Computed values

Q: What does SevenNet-0+D3(BJ) (machine-learned potential) give for triclinic PdS2Br6 in P-1, no. 2 (on the lattice of PdSe2Br6) (remark: doubtful: it relaxed to a cell whose proportions differ from the given one's by over 8%)?
A: The shear modulus (VRH average) is 2.23 GPa, the E_VRH is 6.09 GPa and the Poisson's ratio νH in the Hill approximation is 0.363.

Q: What does hybrid DFT (HSE06) give for orthorhombic As2TeO6 in Aea2, no. 41?
A: The optical absorption threshold at 10 per micron is 4.257 eV, the 589 nm reflectivity is 12.90 %, the 589 nm refractive index is 2.121, the extinction coefficient κ (λ = 589 nm) is 0.014, the 193 nm refractive index is 2.354 and the extinction coefficient κ (λ = 193 nm) is 0.949.

Task: estimate the optB88-vdW result for monoclinic Ti5Mo3C2N2 in C2, no. 5.
Answer: near-Fermi-level density of states (DOS, window half-width ≈ 0.4 eV) 0.643 states/eV per atom

Task: estimate the DFT-PBEsol result for orthorhombic Nb3InC in Cmcm, no. 63.
Answer: mean atomic volume 16 Å³ per atom

Task: estimate the DFT-PBEsol result for trigonal TiVMo2N4 in P3m1, no. 156 (on the lattice of ZrVMo2N4).
Answer: near-Fermi-level density of states (DOS, window half-width ≈ 0.2 eV) 0.477 states/eV per atom

Q: What does DFT (LDA) give for orthorhombic HfZr2Ni4Ge4 in Immm, no. 71 (remark: doubtful: it includes the strain energy of another functional's geometry)?
A: The enthalpy of formation is -0.8 eV/atom.

Task: estimate the DFT (r2SCAN) result for tetragonal Nb3Fe in P4/mmm, no. 123.
Answer: calculated bandgap 0.0 eV

Task: estimate the r2SCAN+D3(BJ) result for orthorhombic PbH3Br in Cmc21, no. 36 (at 7.5 GPa).
Answer: mean atomic volume 15 Å³ per atom

Task: estimate the DFT (r2SCAN) result for Al6NPAs4 in Pm.
Answer: mean first-shell distance at the Al site 2.330 Å

Q: What does rSCAN give for tetragonal Zr5Te4 in I4/m, no. 87?
A: The calculated bandgap is 0.0 eV.

Q: What does DFT (r2SCAN) give for orthorhombic CaB2Se4 in Cccm, no. 66 (on the lattice of CaB2S4)?
A: The Debye temperature derived from elastic moduli is 381.3 K.

Q: What does DFT-PBEsol give for Cs2KVBr6 in Fm-3m (spins alternating (001) planes)?
A: The largest local magnetic moment (spin contribution) is 1.861 μ_B and the ΔE with respect to the FM-initialized state is 18.72 meV per V atom.

Q: What does HISS give for cubic NbIrCu4 in F-43m, no. 216?
A: The mean atomic volume is 13 Å³ per atom.

Task: estimate the revTPSS result for tetragonal Hf4TiBN4 in I4/m, no. 87.
Answer: near-Fermi-level density of states (DOS, window half-width ≈ 0.2 eV) 0.283 states/eV per atom

Q: What does MACE-MPA-0 (machine-learned potential) give for cubic V6PtAl in Pm-3, no. 200?
A: The enthalpy of formation is -0.3 eV/atom.

Q: What does hybrid DFT (HSE06) give for monoclinic SnSeO5 in C2/c, no. 15?
A: The calculated bandgap is 3.7 eV.

Q: What does HISS give for tetragonal MnFeCo4Ga2 in P4/mmm, no. 123?
A: The total magnetic moment per atom is 1.6 μB per atom.

Q: What does DFT-PBEsol give for Al4As3Sb in R3m (+2% uniaxial strain along [0001], other dimensions held)?
A: The direction-averaged hole mass mh (harmonic mean) is 0.238 m0, the elastic strain energy is 3.807 meV/atom and the longitudinal stress in uniaxial tension (+) or compression (−) is 2.522 GPa.

Q: What does DFT (r2SCAN) give for rhombohedral SbNiF6 in R-3, no. 148 (at 1.5 GPa)?
A: The near-Fermi-level density of states (DOS, window half-width ≈ 0.2 eV) is 0.233 states/eV per atom, the spin polarisation near the Fermi level is -79.18 % and the largest local magnetic moment (spin contribution) is 1.657 μ_B.

Q: What does DFT (r2SCAN) give for Ta4GaB in P4/mcc?
A: The lattice constant a is 6.042 Å, the c lattice constant is 4.996 Å, the ρ_calc is 14.64 g/cm³ and the average nearest-neighbor distance ⟨dNN⟩ is 2.447 Å.

Q: What does GFN1-xTB (tight binding) give for Ge5Si10C in P3m1 (+1% biaxial strain in the (0001) plane)?
A: The calculated bandgap is 0.0 eV.

Task: estimate the DFT (r2SCAN) result for trigonal BaSrRh2O6 in P3m1, no. 156 (+3.6% biaxial strain in the (0001) plane, other dimensions held).
Answer: near-Fermi-level density of states (DOS, window half-width ≈ 0.2 eV) 0.605 states/eV per atom, elastic strain energy 16.07 meV/atom and direction-averaged in-plane stress σip (positive for tension) 4.859 GPa

Task: estimate the HSE06+D3(BJ) result for monoclinic C2H4P4 in Cc, no. 9.
Answer: calculated min. direct gap 1.941 eV

Task: estimate the SevenNet-0 (machine-learned potential) result for SrMg4Ge3 in P4/mmm (remark: without LO-TO splitting).
Answer: highest phonon wavenumber at q = 0 (without LO–TO splitting) 228 cm^-1